Computed values

r2SCAN meta-GGA predicts that Pt11W3 (Amm2) has an E_f of -0.3 eV/atom.

r2SCAN+U gives UInI6 (R-3) an E_f of -0.9 eV/atom.

r2SCAN meta-GGA predicts that Sc3SnCN (P-3m1) has an E_f of -1.2 eV/atom.

r2SCAN+rVV10 gives SnInAgSe3 (Cmcm) an E_f of -0.4 eV/atom.